r²SCAN+U+rVV10 run on MnSe2I12 [C2/m, #12] finished: volume = 46.5 Å3/atom
r2SCAN meta-GGA run on La4Si2O7S3 [I41/amd], at 600 K finished: κ_lat = 1.1 W/m-K, isotope-pure lattice thermal conductivity (LTC) = 1.1 W/m-K, phonon thermal conductivity for a grain size of 100 nm = 1.0 W/m-K, phonon thermal diffusivity D_ph = 0.48 mm²/s, C_V per unit volume = 2.29 MJ/(m³ K), heat-capacity-weighted mean anharmonic linewidth relative to frequency (%) = 4.9
r²SCAN+SOC run on Sr2LaSbO6 [P2_1/c, #14], electrons finished: S at carrier concentration 1e+18 cm⁻³ and T = 300 K = -458 uV/K, S at carrier concentration 1e+19 cm⁻³ and T = 300 K = -266 uV/K, S at carrier concentration 1e+20 cm⁻³ and T = 300 K = -122 uV/K, S at carrier concentration 1e+21 cm⁻³ and T = 300 K = -54 uV/K
r2SCAN meta-GGA run on CuMg2GaSe4 [I-42m] (remark: signs depend on the cell's orientation) finished: piezoelectric constant e14 = -0.16 C/m², piezoelectric constant e36 = -0.09 C/m²
r²SCAN+U run on YBiNi2O6 [R3, #146], calculated at 300 K finished: ω at 50% κ_ph accumulation (100 nm grains) = 74 1/cm, ω at 90% κ_ph accumulation (100 nm grains) = 151 1/cm
r2SCAN meta-GGA run on RbTa(PO4)2 [C2/m, #12] finished: phonon frequency ω of the mode with the highest Raman intensity = 338 1/cm, area percentage of the strongest Raman peak = 26, scattering efficiency per unit path length and solid angle of the strongest Raman peak = 95 ×10⁻⁹ per cm per sr, total Raman scattering efficiency = 370 ×10⁻⁹ per cm per sr, mean ε_∞ = 2.79
r2SCAN meta-GGA run on Sr2GaGeN [P2_1/m, #11] finished: formation energy relative to the convex hull = 0.0 meV/atom, cohesive energy = 3.83 eV/atom, crystallographic density D_x = 4.71 g/cm^3
r²SCAN+rVV10 run on ZnMnGa4Se8 [P-4], at 600 K finished: frequency at which the normalised accumulated lattice thermal conductivity reaches 50% = 37 1/cm, frequency at which the normalised accumulated lattice thermal conductivity reaches 90% = 71 1/cm